{"compound": "orthorhombic Ag3SbSe4", "space_group": "Pmn2_1", "system": "point defect Cr_{Sb}", "method": "r²SCAN+rVV10 with HSE06 band edges", "unpaired electrons (charge +1)": 0.00, "unpaired electrons (charge 0)": 1, "unpaired electrons (charge -1)": 2}
{"compound": "(101) tetragonal ErMn2Si2 surface", "space_group": "I4/mmm", "system": "half a plane of Er termination above Mn", "method": "DFT (r2SCAN)", "work function [eV]": 3.39}
{"compound": "tetragonal barium titanium oxide", "system": "point defect Cr_{i}", "method": "DD-RSH-CAM", "remark": "By its imaginary polar vibration the perfect crystal would distort at 0 K, and these numbers are for the undistorted form", "transition level above valence band (+4/+3) [eV]": 0.33, "transition level below conduction band (+4/+3) [eV]": 4.01, "transition level above valence band (+3/+2) [eV]": 1.91, "transition level below conduction band (+3/+2) [eV]": 2.43}
{"compound": "h-boron nitride", "system": "Mg_{B}-B_{N}", "method": "hybrid DFT (HSE06)", "binding energy (positive if they attract) (B_N(0) + Mg_B(+1) → B_N–Mg_B(+1)) [eV]": 5.00, "binding energy (positive if they attract) (B_N(0) + Mg_B(0) → B_N–Mg_B(0)) [eV]": 3.34, "binding energy (positive if they attract) (B_N(0) + Mg_B(-1) → B_N–Mg_B(-1)) [eV]": 2.28}
{"compound": "α-quartz germanium oxide", "system": "H_{i}-V_{Ge}", "method": "DFT (r2SCAN)", "remark": "v_Ge–H_i can rearrange into a lower defect; v_Ge can rearrange into a lower defect", "binding energy (positive if they attract) (v_Ge(-1) + H_i(+1) → v_Ge–H_i(0)) [eV]": 2.86, "binding energy (positive if they attract) (v_Ge(-2) + H_i(+1) → v_Ge–H_i(-1)) [eV]": 3.15}
{"compound": "Ba3TiS5", "space_group": "I4/mcm", "system": "(100) surface, ending in Ba over 2 S", "method": "r²SCAN+rVV10", "outer atoms move out from slab middle (Ba) [Å]": -0.13}
{"compound": "tetragonal Mg2CdZnO4", "space_group": "I-42m", "system": "point defect N_{O}", "method": "r²SCAN with HSE06 band edges", "unpaired electrons (charge +1)": 2, "unpaired electrons (charge 0)": 1, "unpaired electrons (charge -1)": 0.00}
{"compound": "TiTe5", "space_group": "Cm", "method": "hybrid DFT (HSE06)", "calculated layer band gap [eV]": 0.59}